| Crystal | Space group | System | Theory | Remark | Result |
|---|---|---|---|---|---|
| conversion of [Hf(OH)6]²⁻ and HF to [HfF(OH)5]²⁻ and H2O in the aqueous phase | - | - | LC-ωPBE-D3(BJ)/SMD//B3LYP-D4 with no outer waters | not checked against measurements, and ωB97M-V/SMD's mean absolute error on binding constants is 8.1 log units | logarithm of the equilibrium constant (log_10 K) at 25 °C 14.5 |
| diamond cubic Si | Fd-3m | interstitial Si, charge +1, spin 1/2, about C3v symmetry, nucleus: Si with 4 Si at 2.38 to 2.39 Å, 2.79 Å from the atom with the most spin | HSE06 | this charge is never the stable one | atomic spin population (Voronoi partitioning) 0.013 electrons; site-projected net spin of s character (PAW sphere) 0.010 electrons; atomic p spin population ρp (PAW sphere) -0.001 electrons; d-projected spin magnetization within the atom's PAW sphere 0.001 electrons |
| tetragonal (P42/nmc) Hf0.5Zr0.5O2 with Lu on 6.25% of the cation sites and compensating vacancies on 1.56% of the O sites | - | clamped to the polar phase's (111) plane at 0% biaxial strain, in its own lowest orientation, one quasi-random Hf15Zr15Lu2O63 cell | r²SCAN+rVV10 | not checked against measurements | calculated energy band gap (counting any defect levels) 4.51 eV |
| tungsten disilicide (WSi2) | I4/mmm | mode I cleavage on (101), C11b structure, cut between atomic planes 0.98 Å apart, with Si outermost on both sides | r2SCAN | - | unrelaxed separation energy at an opening displacement of 0.15 Å 0.180 J/m²; unrelaxed separation energy at an opening displacement of 0.3 Å 0.619 J/m²; unrelaxed separation energy at an opening displacement of 0.45 Å 1.193 J/m²; unrelaxed separation energy at an opening displacement of 0.55 Å 1.604 J/m²; unrelaxed separation energy at an opening displacement of 0.6 Å 1.812 J/m²; unrelaxed separation energy at an opening displacement of 0.8 Å 2.606 J/m² |
| gaseous Rh(MeCp)2 | - | name: bis(methylcyclopentadienyl)rhodium | ωB97M-V//ωB97X-D3(BJ) | - | energy of the relaxed cation relative to the cation at the neutral geometry -0.35 eV |
| H2* + Cl* → HCl* + H* on Rh(111) predosed to 4.0 Cl per nm² | - | 1.01 nm² cell | RPBE//rev-vdW-DF2 | an adsorbed state may be short-lived; a stray imaginary mode, so a lower structure may lie near; DFT didn't follow the whole path; the top lies below the separated reactants or products | Ea of the reverse step, with the products adsorbed apart as the reference -0.32 eV |
| (101)-oriented anatase TiO2 with a clean surface | - | reaction HfCl4 → HfCl3* + Cl* (dissociative adsorption), 1.16 nm² cell | HSE06-D3(BJ)//r²SCAN+rVV10 | not checked against measurements | adsorption energy of the reactant before it reacts (negative values mean binding) -2.90 eV; reaction energy from separated reactants to product -2.13 eV; reaction energy at the most stable site found, from separated reactants to product -2.39 eV |
| amorphous InGaZnO4 quenched at 3 K/ps | - | Zn atom (neighbours O at 1.94, 1.98 and 2.02 Å; nearest metal Ga at 2.84 Å; 2.06 Å from the defect) at an O vacancy holding one H (charge 0; as H on metal; the missing O was bonded to 1 In, 1 Ga and 2 Zn; nearest metals Ga at 1.8 Å, Zn at 2.1 Å, In at 2.4 Å, Zn at 2.5 Å and Ga at 3.5 Å) | HSE06 on r²SCAN geometries | a learned potential made the glass; it may ionize in a larger cell; this form is never the stable one in HSE06 | spin-up minus spin-down s-electron count in the atomic PAW sphere 0.050 electrons; p-electron spin moment of the atom within its PAW sphere 0.050 electrons; d spin density integrated over the atom's PAW sphere 0.008 electrons |
| HfZrO4 | Pc | interstitial B, an ordered alloy, in the lowest form on its migration path | r2SCAN | a rival form or path lies close; not checked against measurements | minimum principal component of the elastic dipole tensor, charge state +3, Fermi level at the valence band maximum (positive for expansion) 1.1 eV; intermediate principal component of the defect elastic dipole in charge state +3, Fermi energy at the valence-band maximum, positive for a defect that expands the host 12.8 eV; elastic dipole tensor, max. principal value (q = +3, EF at VBM, > 0 for expansion) 20.3 eV |
| gas-phase dissociative ionization e⁻ + Zr(MeCp)Me → Zr(MeCp)⁺ + CH3 + 2 e⁻ | - | - | r²SCAN-D4//ωB97X-D3(BJ) | not checked against measurements | thermodynamic threshold (T = 0 K) 8.22 eV |
| alpha-quartz silica | - | carbon–fluorine complex (CSi–FO), in its lowest form at each charge | HSE06 | depends on the cell's size; not checked against measurements | relaxation volume of the defect with charge -1, electron chemical potential at the VBM -38.3 Å^3; defect relaxation volume in charge state -1 at EF = E_CBM -55.1 Å^3; strain derivative of the defect formation energy, dE_f/dε, for biaxial tension in the (001) plane, q = -1, EF at the VBM 139 meV/%; strain sensitivity of the defect formation energy under [100] uniaxial tensile stress, signed minimum over orientations (q = -1, Fermi level at VBM) -2 meV/%; maximum strain derivative of the defect formation energy over orientations, uniaxial tension along [100], charge state -1, Fermi level at the VBM 134 meV/% |
| bare Cu(111) versus α-cristobalite SiO2(101) with 4.9 Si-H per nm² | - | initial uptake of HfCl4 with no inhibitor, precursor at 10 Pa | transition-state theory on optB88-vdW//r²SCAN+rVV10 (no better than guessing on published processes) | r2SCAN+rVV10 missed its lab check on sticking probabilities; first steps on ideal surfaces, not a film's selectivity; the limits are for a further step that takes 1 s or no time; this approach missed its lab check on selectivity | lower limit of log10 of the uptake rate on Cu(111) over that on H-terminated cristobalite (150 °C) 5; lower limit of log10 of the uptake rate on Cu(111) over that on H-terminated cristobalite (250 °C) 1.9; lower limit of log10 of the uptake rate on Cu(111) over that on H-terminated cristobalite (350 °C) -0.3; upper limit of log10 of the uptake rate on Cu(111) over that on H-terminated cristobalite (150 °C) 25.2; upper limit of log10 of the uptake rate on Cu(111) over that on H-terminated cristobalite (250 °C) 23.7; upper limit of log10 of the uptake rate on Cu(111) over that on H-terminated cristobalite (350 °C) 22.7 |
| gas-phase dissociative ionization e⁻ + FeCp(SiH3)(CO)2 → Fe(SiH3)(CO)2 + Cp⁺ + 2 e⁻ | - | - | ωB97M-V//ωB97X-D3(BJ) | not checked against measurements; the double hybrid and the other functionals disagree; a ground state's spin is unsure | thermodynamic threshold (T = 0 K) 12.50 eV |
| Ru(0001)-(2×2) with 0.25 ML of O in hcp sites | - | surface O atom (bonded to Ru, and to B of the adsorbate; 0.9 Å above the adsorbate-free surface's top heavy atom) beside reacted BCl3 (split into BCl2 (on O and Ru) and Cl (on Ru)), coverage 0.99 per nm² | r²SCAN on r²SCAN+rVV10 geometries | other products may be lower | Bader atomic charge q(O) in the electronic ground state -1.39 e; final-state partial charge on O from Bader analysis, including the charge of the core hole -0.86 e |
| Cl interstitial in amorphous In-Ga-Zn-O (In:Ga:Zn = 2:3:1) | - | at a site where it rests at charge -1 as a chloride ion, with Cl bonded to Zn at 2.30 Å, Zn at 2.41 Å, Ga at 2.58 Å, Fermi level at the conduction band minimum, against ½Cl2 | HISS | a learned potential made the glass; not checked against measurements; one site in one model | formation energy at charge -1 -0.19 eV |
| bare Mo(110) slab | - | MoO2Cl2 adsorbed on a full inhibitor layer of HCOOH (bound by HCOOH → CHO2* + ½ H2; 7.2 per nm²), 1.54 nm² cell | r²SCAN+rVV10 | the adsorbed precursor is ionized, so this holds only at about one per cell | shortest Mo–H distance between the molecule and an inhibitor (Mo in the molecule, H in the inhibitor) 3.06 angstrom; z-position of the precursor Mo relative to the top heavy atom of the undisturbed layer 3.0 angstrom; q_Bader of the adsorbed molecule -0.42 e |